Computed values

Within HSE06 ΔSCF on r2SCAN geometries, an O atom (neighbours Ga at 1.84 Å (which has 4 O), Ga at 1.84 Å (4 O), In at 2.20 Å (6 O)) in amorphous In-Ga-Zn oxide (In:Ga:Zn = 4:2:3) (defect-free, quenched sample 3) (remark: not checked against measurements; a learned potential made the glass) is found to have a core-level O 1s binding-energy shift (relative to its element's mean in the defect-free film) of 0.35 eV.
Within r2SCAN+rVV10, vacancy-compensated Ho-doped Pca2₁ Hf0.5Zr0.5O2, Ho on 6.25% of cation sites and vacancies on 1.56% of O sites (at zero stress, single quasirandom Hf15Zr15Ho2O63 supercell without domain walls, tensor axes: 1 long axis, 3 along P (P = 0 in fluorite)) (remark: not checked against measurements) is found to have a piezoelectric constant d33 of -2.4 pm/V, a piezoelectric constant d31 of -1.6 pm/V, a piezoelectric constant d32 of -2.7 pm/V, a piezoelectric constant d15 of -2.2 pm/V, a piezoelectric constant d24 of 7.5 pm/V and a piezoelectric constant d33,f of a clamped film (along c) of -3.82 pm/V.
Within r2SCAN+rVV10, Si0.5Ge0.5(100)-(2×1), with one H on each dimer atom, after replacing 3.3 H per nm² by Br (1.23 nm² cell) (remark: one random arrangement of the alloy) is found to have a mean Bader charge (added Br bonded to 1 Si) of -0.69 e and a mean Br-Si bond length (added Br bonded to 1 Si) of 2.243 Å.
Within r2SCAN+rVV10, a full inhibitor layer of aniline (bound by aniline + OH* → C6H6N* + H2O) on amorphous Al2O3 with 7.2 OH per nm² (1.11 nm² cell, 4.5 molecules per nm²) (remark: this method missed its lab check on layers' densities and losses; one patch of a glass that a learned potential made; the full layer is unfavourable at 200 °C and 100 Pa; the slab has a lower form) is found to have a mean reaction energy per molecule of 0.34 eV and a reaction energy of putting back the most weakly held molecule of 0.45 eV.
Within RPBE//rev-vdW-DF2, the reaction CH2NH2* → CH2NH* + H* on Si-terminated MnP-type RhSi(011) (axes b < a < c) (remark: not checked against measurements) is found to have a reaction energy (each species adsorbed separately) of 0.21 eV.
tetragonal Ba1 P4 Pd2 in I4/mmm, tetragonal (r²SCAN geometry) was studied in r²SCAN, where its product ρλ of resistivity and mean free path (constant mean free path, along a) equals 27.9 ×10⁻¹⁶ Ω m², its product ρλ of resistivity and mean free path (constant mean free path, along c) equals 38.4 ×10⁻¹⁶ Ω m² and its product ρλ of resistivity and mean free path (constant mean free path, from the conductivity's mean over directions) equals 30.7 ×10⁻¹⁶ Ω m².
Ga on the Zn site paired with a native O interstitial in monoclinic Ga1 In1 O4 Zn1 in P2/m, monoclinic (cation-ordered supercell, global-minimum configuration found per charge state) was studied in HSE06 (remark: the pair may not be bound; not checked against measurements), where its relaxation volume (charge +1, Fermi level at the valence band top) equals 13.3 Å³, its relaxation volume (charge +1, Fermi level at the conduction band bottom) equals 17.0 Å³, its slope of the formation energy with tensile biaxial strain in the (001) plane (charge +1, Fermi level at the valence band top) equals 1 meV/% and its slope of the formation energy with tensile strain under uniaxial stress along [100] (charge +1, Fermi level at the valence band top) equals 17 meV/%.
An O atom (bonded to 3 In and 1 Zn; 2.99 Å from the defect) at interstitial H (charge -1; as a hydroxyl; nearest metals Ga at 2.3 Å, Zn at 2.5 Å, Ga at 2.6 Å, In at 2.8 Å and In at 2.8 Å) in amorphous mixed oxide of indium, gallium and zinc in the atomic proportions 3:2:1 was studied in r²SCAN (remark: not checked against measurements; a learned potential made the glass; metals trap two of the electrons, and in HSE06 such forms are almost never as stable as charge +1; includes a lasting rearrangement of the glass; without the cell's charged background, about 0.2 eV higher per unit of positive charge; with the core hole its sign may differ), where its initial-state O 1s binding-energy shift (relative to its element's mean in the defect-free film) equals -0.11 eV and its initial-state O 1s binding-energy shift (relative to the same atom without the defect) equals -0.25 eV.
Within r2SCAN+rVV10, MoF6 adsorbed on Cu2O(100) with bridging OH at an areal density of 5.6/nm², standing in for copper's native oxide (supercell area of 1.43 nm²) (remark: a structure isn't fully relaxed; an electron probably moves on adsorption; the adsorbed molecule is an ion) is found to have a shortest distance from the molecule's F to the surface's H of 1.82 Å, an elongation of the molecule's most stretched Mo-F bond on adsorption of 6 % and a net Bader charge of the adsorbed molecule of -1.19 e.
Interstitial Fe in monoclinic HfO2 in P21/c (charge 0, spin 1, about C1 symmetry, nucleus: O with 4 Hf at 2.16 to 2.32 Å and 1 Fe at 2.41 Å, 2.41 Å from the atom with the most spin) was studied in r2SCAN on HSE06 geometries, where its net spin on the atom (in its Voronoi cell) equals 0.036 electrons.
gaseous InH2Me (name: dihydrido(methyl)indium) was studied in ωB97X-D3(BJ), where its zero-point energy equals 1.279 eV, its lowest harmonic wavenumber equals 22 cm-1 and its highest harmonic wavenumber equals 3166 cm-1.
Within rev-vdW-DF2, MoO(PhMe) adsorbed on Mo(110) is found to have a C-H bond length within the adsorbate of 1.16 Å and a Mo-O bond length within the adsorbate of 2.07 Å.
Within rev-vdW-DF2, CH3CH2O adsorbed on Rh(111) is found to have a net Bader charge on the adsorbate of -0.40 e, a work function change on adsorption (one adsorbate per 1.01 nm²) of -0.71 eV and a highest harmonic wavenumber of the adsorbate of 3012 cm-1.
the gas-phase dissociation SnCl2(NEt2)⁻ → SnCl(NEt2)⁻ + Cl was studied in ωB97M-V//ωB97X-D3(BJ) (remark: not checked against measurements), where its dissociation energy at 0 K equals 4.44 eV.
Within HSE06 ΔSCF on r2SCAN geometries, an O atom (neighbours Ga at 1.90 Å (which has 4 O), In at 2.22 Å (6 O), In at 2.32 Å (6 O)) in amorphous In-Ga-Zn oxide (In:Ga:Zn = 3:1:1) (defect-free, quenched sample 4) (remark: not checked against measurements; a learned potential made the glass) is found to have a core-level O 1s binding-energy shift (relative to its element's mean in the defect-free film) of -0.48 eV.
gaseous CHF3⁻ (doublet, in loosely held pieces, anion of: trifluoromethane) was studied in ωB97X-D3(BJ) (remark: the ion is at best metastable), where its zero-point energy equals 0.473 eV, its lowest harmonic wavenumber equals 129 cm-1 and its highest harmonic wavenumber equals 1764 cm-1.
NiCp2 adsorbed on Ni/Si-terminated NiSi(010) (axes b < a < c) was studied in rev-vdW-DF2, where its zero-point energy change on adsorption equals 0.04 eV, its net Bader charge on the adsorbate equals -1.05 e, its work function change on adsorption (one adsorbate per 1.73 nm²) equals -0.51 eV and its highest harmonic wavenumber of the adsorbate equals 3158 cm-1.
a two-atom system of uncharged Te and Xe in free space (lowest-energy state found, with respect to the isolated atoms) was studied in scalar-relativistic PBE0 (remark: not checked against measurements), where its interaction energy (0.8 Å apart) equals 802.2 eV, its interaction energy (0.9 Å apart) equals 515.6 eV, its interaction energy (1 Å apart) equals 334.8 eV, its interaction energy (1.1 Å apart) equals 223.2 eV, its interaction energy (1.2 Å apart) equals 152.9 eV and its interaction energy (1.3 Å apart) equals 106.7 eV.
Within ωB97M-V//ωB97X-D3(BJ), the gas-phase dissociative electron attachment e⁻ + Mo(MeCp)2 → Mo(MeCp) + MeCp⁻ (remark: not checked against measurements) is found to have a thermochemical threshold energy at 0 K of 3.90 eV.
An H atom (neighbours Ga at 1.55 Å (which has 3 O); nearest O at 2.57 and 2.66 Å) at an O vacancy holding two H (charge 0; as two H on metals; the missing O was bonded to 1 In, 2 Ga and 1 Zn; nearest metals Ga at 1.8 Å, Ga at 2.1 Å, In at 2.1 Å, Zn at 2.6 Å and Zn at 3.6 Å) in amorphous mixed oxide of indium, gallium and zinc in the atomic proportions 1:2:1 was studied in LAK on r2SCAN geometries (remark: such values missed their lab check, which had only other elements; a learned potential made the glass), where its quadrupole coupling C_Q of ²H equals 0.082 MHz and its field-gradient asymmetry η equals 0.02.
C_i at the 52.2° Σ75 (3 -4 0)/(2 -11 10) asymmetric GB in NiAl (CsCl type) (site 98 of 108, sorted from most to least stable with an ML potential, 0.81 solute atoms nm⁻²) was studied in RPBE (remark: not checked against measurements; may depend on the cell's size), where its segregation energy from its most stable site in bulk NiAl (negative if bound) equals 0.00 eV.
Within harmonic transition-state theory on rev-vdW-DF2, the elementary step CH3* → CH2* + H* on the Al-terminated (110) surface of γ-TiAl (remark: this method missed its lab check on barriers) is found to have a log10 of the forward rate constant in s⁻¹ (200 °C) of 3.2, a log10 of the forward rate constant in s⁻¹ (300 °C) of 4.7, a log10 of the forward rate constant in s⁻¹ (400 °C) of 5.7 and a log10 of the backward rate constant in s⁻¹ (300 °C, per site at unit coverages) of -0.7.
Within r2SCAN on r2SCAN+rVV10 geometries, a surface Ru atom (bonded to H and 9 Ru; level with the adsorbate-free surface's top heavy atom; one of 2 alike) beside the adsorbed product of the step NMe2* → MeN=CH2* + H* (earlier: NMe2 is adsorbed alone) on clean Ru(0001) surface (surface coverage 0.99 nm⁻²) (remark: the product may have lower forms) is found to have a Bader charge of Ru (ground state) of 0.01 e and a Bader charge of Ru (with the core hole, counting its charge) of -0.27 e.
substitutionally doped 2H-MoSe2 (P63/mmc, Ta on Mo, site fraction 12.5%, N_Ta = 2.0×10²¹ cm⁻³) (layered bulk crystal, periodically repeated neutral dopants, lattice parameters fixed at the undoped r2SCAN+rVV10 values) was studied in r2SCAN+rVV10 (remark: not checked against measurements; rough, as the carriers share unlike valleys), where its mean linear lattice strain if the cell were freed equals 0.135 %, its lattice strain along c if the cell were freed equals -1.043 %, its lattice strain perpendicular to c if the cell were freed equals 0.724 %, its linear lattice strain per dopant density equals 0.67 Å³ and its computed change in the band gap from the dopants' lattice strain alone equals -0.064 eV.
the gas-phase dissociative electron attachment e⁻ + RhHCl2 → RhCl2⁻ + H was studied in B2GP-PLYP-D3(BJ)//ωB97X-D3(BJ) (remark: not checked against measurements; a ground state's spin is unsure), where its thermochemical threshold energy at 0 K equals -1.14 eV.
Within HSE06 on r2SCAN geometries, an In atom (neighbours O at 2.10, 2.16, 2.18, 2.19, 2.20 and 2.34 Å; nearest metal Zn at 3.11 Å; 3.91 Å from the defect) at interstitial H (charge 0; as H on metal; nearest metals Zn at 1.7 Å, In at 1.8 Å, Zn at 2.7 Å, Ga at 3.3 Å and In at 3.4 Å) in amorphous mixed oxide of indium, gallium and zinc in the atomic proportions 1:1:2 (remark: a learned potential made the glass; the structure isn't a minimum in HSE06; this method's Ga and In couplings were 30 to 70% too small in two measured radicals; the isotropic part lacks core polarization; this form is never the stable one in HSE06) is found to have an isotropic ¹¹⁵In hyperfine coupling of -153 MHz, a principal ¹¹⁵In hyperfine value (smallest in size) of -149 MHz, a principal ¹¹⁵In hyperfine value (middle in size) of -153 MHz and a principal ¹¹⁵In hyperfine value (largest in size) of -158 MHz.
Within LAK on r2SCAN geometries, an O atom (bonded to 3 In and 1 Ga; 3.07 Å from the defect) at interstitial H (charge -1; as H on metal; nearest metals In at 1.8 Å, Ga at 1.9 Å, Zn at 3.3 Å, In at 3.4 Å and In at 3.4 Å) in amorphous In-Ga-Zn oxide (In:Ga:Zn = 2:2:1) (remark: such values missed their lab check; a learned potential made the glass; usually not the lowest form at this charge; includes a lasting rearrangement of the glass) is found to have a quadrupole coupling C_Q of ¹⁷O of -2.23 MHz.
Within r2SCAN+rVV10, HNMe2 adsorbed on bare TiN(100) (molecularly adsorbed at 0.86 per nm²) is found to have a net Bader charge on the adsorbate of 0.00 e and a work function change on adsorption of -0.56 eV.
Within r2SCAN ΔSCF on HSE06 geometries, an O atom (bonded to 1 Si at 1.65 Å, 1 Ga at 1.96 Å and 1 Zn at 2.03 Å; 0.5 Å into the amorphous InGaZnO4 from the interface) in a stack of amorphous InGaZnO4 with an amorphous SiO2 overlayer (remark: atoms' shifts narrowly missed their lab check; one small model of the interface) is found to have a core-level O 1s binding-energy shift (relative to the mean line inside the amorphous InGaZnO4) of 1.31 eV.
MoF6 adsorbed on a full inhibitor layer of acetylacetone (enol) (bound by Hacac → C5H7O2* + H*; 0.7 per nm²) on amorphous SiO2 surface bearing 4.1 OH groups per nm² (supercell area of 1.45 nm²) was studied in transition-state theory on HSE06-D3(BJ)//r2SCAN+rVV10 (remark: not checked against measurements; one patch of a glass that a learned potential made; the slab has a lower form; with estimated vibrations), where its Arrhenius activation energy of molecular desorption (400 °C) equals 0.61 eV, its log10 of the rate constant of molecular desorption in s⁻¹ (250 °C) equals 9.4, its log10 of the rate constant of molecular desorption in s⁻¹ (400 °C) equals 10.7 and its log10 of the rate constant of molecular desorption in s⁻¹ (550 °C) equals 11.5.
a regular Ga-O bond near the interface of amorphous HfO2 on amorphous InGaZnO4 (1.4 Å into the amorphous InGaZnO4 from interface 2, total charge 0, reaction: among the atoms of Ga-O + H2, a step that breaks Ga-O and H-H and forms Ga-O, In-H, Zn-O and O-H) was studied in r2SCAN+rVV10 (remark: one path at one site in one model; not checked against measurements), where its reaction energy (final less initial state) equals -0.12 eV.
Hf(CH2)(CH3) on Hf/N-terminated HfN(100) was studied in RPBE//rev-vdW-DF2 (remark: the same calculation in rev-vdW-DF2 missed its lab check), where its formation energy (against Hf(s), CH4(g) and H2(g)) equals 2.00 eV.